[r2SCAN] trigonal Ir2Al2Si in P-3m1: reflectance at 450 nm = 37 %, reflectance at 550 nm = 25 %, reflectance at 633 nm = 47 %, reflectance at 650 nm = 49 %
[r2SCAN] orthorhombic YHf2P3 in Immm: heat of formation = -1.5 eV atom⁻¹
[r2SCAN] BaPuO4 in Pbcm: magnitude of the Pu spin magnetic moment with spin-orbit coupling = 1.71 μ_B, total spin magnetic moment with spin-orbit coupling = 1.88 μB per formula unit
[r2SCAN+rVV10] trigonal Ge3Te2Se in P3m1: average partial charge on germanium by Bader partitioning = 0.49 e, average partial charge on tellurium by Bader partitioning = -0.40 e, average partial charge on selenium by Bader partitioning = -0.67 e
[r2SCAN] CaMg3Ag2 in P63/mmc: resistivity × MFP, worst axis = 15.1 ×10⁻¹⁶ Ω m²
[r2SCAN] hexagonal BaMg3Rh2 in P6/mmm: absolute value of the nuclear quadrupole coupling constant of magnesium = 10.7 MHz, highest nuclear quadrupole resonance frequency of magnesium = 3.18 MHz, Vzz(Rh) = 3.28 ×10²¹ V/m², Rh quadrupolar asymmetry parameter ηQ = 0.00
[r2SCAN] Hf2Co2Al in Immm: plasma energy = 3.63 eV, Fermi-surface rms average of vF = 4.11 ×10⁵ m/s, product of resistivity and mean free path = 17.3 ×10⁻¹⁶ Ω m², smallest intraband plasma frequency = 2.56 eV, largest principal value of ωp = 4.86 eV, figure of merit ρλ along the optimal transport axis = 10.2 ×10⁻¹⁶ Ω m²
[r2SCAN] Ti4VZn5 in Pmmm: single-crystal elastic constant C11 = 207 GPa, single-crystal elastic constant C12 = 92.4 GPa, single-crystal elastic constant C13 = 50.8 GPa, single-crystal elastic constant C22 = 163 GPa, single-crystal elastic constant C23 = 94.9 GPa, single-crystal elastic constant C33 = 193 GPa